Calculated properties

Calculations on a pair of neutral Cl and Sn atoms in vacuum (lowest-energy state found, zero impact parameter, as a function of c.m. collision energy) with scalar-relativistic CCSD(T) (remark: not checked against measurements; less sure, as one determinant describes the pair poorly) yield a distance of closest approach (at 1000 eV) of 0.583 Å.
Calculations on the CH3NC(CH3)NCH adsorbate on Ir(111) with rev-vdW-DF2 yield a net Bader charge on the adsorbate of -0.33 e, a work function change on adsorption (one adsorbate per 1.03 nm²) of -1.73 eV and a highest harmonic wavenumber of the adsorbate of 3055 cm-1.
Calculations on wz-AlN:Mg,Si with 4.17% Mg and 4.17% Si as percentages of all cation sites (zero external stress, single Al44Mg2Si2N48 SQS cell, lowest-lying free (unconstrained) switching path found, 48-f.u. cell) with r2SCAN+rVV10 yield a volume per cation site (at the transition state) of 21.12 Å³, a c/a ratio (at the transition state) of 1.614 and a computed band gap (at the transition state) of 4.13 eV.
Calculations on a Ga atom (bonded to 5 O; 2.89 Å from the defect) at interstitial H (charge +1; as a hydroxyl; nearest metals Zn at 2.3 Å, Zn at 2.3 Å, Zn at 2.5 Å, In at 2.6 Å and Ga at 2.9 Å) in glassy InGaZnO4 with LAK on r2SCAN geometries (remark: such values missed their lab check; a learned potential made the glass) yield a quadrupole coupling C_Q of ⁷¹Ga of 17.9 MHz.
Calculations on the gas-phase abstraction Pt(MeCp)(CH3)3 + OH → Pt(MeCp)(CH2)(CH3)2 + H2O with ωB97X-D3(BJ) yield a Hirshfeld charge on the Pt in the first product of 0.49 e, a O-H distance (new bond in the second product) of 0.96 Å, a O-H Mayer bond order (new bond in the second product) of 1.00 and a Hirshfeld charge on the O in the second product of -0.33 e.
With optB88-vdW//r2SCAN+rVV10, we obtain for H2O adsorbed on a full inhibitor layer of hexanethiol (bound by HexSH + OH* → C6H13S* + H2O; 4.2 per nm²) on a-HfO2 with an OH site density of 6.7 sites/nm² (1.19 nm² of surface per supercell) (remark: r2SCAN+rVV10 missed its lab check on layers' densities and losses; one patch of a glass that a learned potential made) a molecular adsorption energy (negative if bound) of -0.67 eV.
With r2SCAN+rVV10, we obtain for the reaction C2H3O2* + H2 → AcOH + H* at a full inhibitor layer of acetic acid (bound by AcOH + OH* → C2H3O2* + H2O; 5.4 per nm²) on a-Al2O3 with an OH site density of 7.2 sites/nm² (1.11 nm² of surface per supercell) (remark: this method missed its lab check on layers' densities and losses; one patch of a glass that a learned potential made; the reference surface relaxed to a lower form; the slab has a lower form) an activation barrier (from the adsorbed state) of 1.35 eV, a transition-state energy (relative to the separated reactants) of 1.25 eV, a reaction energy (from the separated reactants to the adsorbed products) of 1.20 eV, a reaction energy (from the separated reactants to the separated products) of 1.91 eV and a desorption energy of the gaseous product of 0.71 eV.
With ωB97M-V//r2SCAN+rVV10, we obtain for the etch reaction SnF4(s) + 3 CH3SH(g) → SnF(SCH3)3(g) + 3 HF(g) of crystalline SnF4 in I4/mmm (remark: only r2SCAN+rVV10 has a lab check's verdict) an overall reaction energy per atom removed of 1.34 eV.
With r²SCAN, we obtain for Σ3 [1-10] asymmetric tilt grain boundary with (55-1)/(117) boundary planes in fcc Al (remark: not checked against measurements) a work of separation of 1.84 J/m².
With RPBE//rev-vdW-DF2, we obtain for CH3I(ads) → CH3(ads) + I(ads) on CoAl(110) with mixed Al/Co termination (remark: the program warned about an electronic state) an activation barrier from the adsorbed reactant of 0.45 eV and an energy of the transition state relative to the gas-phase reactant of 0.16 eV.
Calculations on MoCl5 adsorbed on a full inhibitor layer of p-toluidine (bound by toluidine → C7H8N* + ½ H2; 2.0 per nm²), less one molecule per cell, on clean (110) facet of W (1.48 nm² of surface per supercell) with optB88-vdW//r2SCAN+rVV10 (remark: not checked against measurements) yield a molecular adsorption energy (negative if bound) of -7.03 eV.
With rev-vdW-DF2 on r2SCAN+rVV10 geometries, we obtain for single Zn atom on freestanding 1T-ZrS2 monolayer with two S vacancies at nearest sites on opposite faces (remark: not checked against measurements; the empty opening is metastable) a barrier to pass through the sheet from where it lands of 0.77 eV.